Calculations on the (001) surface of Cs2CaF4 in I4/mmm (14.7 Å film) with PBEsol yield a computed band-gap energy of 5.5 eV.
Calculations on Ca2AlF8 in C2/m with HISS yield a computed band-gap energy of 0.0 eV.